At the PBEsol+DMFT level, MoPt2-type Ni₂V shows a largest lasting moment of a d shell in the paramagnet of 0.216 μB, a largest instantaneous moment of a d shell of 1.898 μB and a mass enhancement of the quasiparticles of 1.401. According to PBEsol+DMFT, rhombohedral VB₃ in R3̄m has a largest lasting moment of a d shell in the paramagnet of 0.044 μB, a largest instantaneous moment of a d shell of 1.758 μB and a mass enhancement of the quasiparticles of 1.164. At the PBEsol+DMFT level, CuAu-type PtNi ([001]–[100] shear strain: +3%) shows a largest lasting moment of a d shell in the paramagnet of 0.328 μB, a largest instantaneous moment of a d shell of 1.065 μB and a mass enhancement of the quasiparticles of 1.647. According to PBEsol+DMFT, Cr4MoN3 in P63/mmc has a largest lasting moment of a d shell in the paramagnet of 2.546 μB and a largest instantaneous moment of a d shell of 2.876 μB. At the PBEsol+DMFT level, hexagonal AlHgNb₄C₂ in P6̄m2 shows a largest lasting moment of a d shell in the paramagnet of 0.102 μB, a largest instantaneous moment of a d shell of 1.707 μB and a mass enhancement of the quasiparticles of 1.081. According to PBEsol+DMFT, trigonal FeMnCsO₆ in P3̄1m (remark: not the ground state) has a largest lasting moment of a d shell in the paramagnet of 2.055 μB and a largest instantaneous moment of a d shell of 2.588 μB. According to PBEsol+DMFT, CrIr2Co in Pmmn has a largest lasting moment of a d shell in the paramagnet of 0.260 μB, a largest instantaneous moment of a d shell of 1.994 μB and a mass enhancement of the quasiparticles of 1.297. At the PBEsol+DMFT level, L12 Fe3Pt in Pm-3m (+1.5% uniaxial strain along [110]) shows a largest lasting moment of a d shell in the paramagnet of 2.304 μB and a largest instantaneous moment of a d shell of 2.652 μB.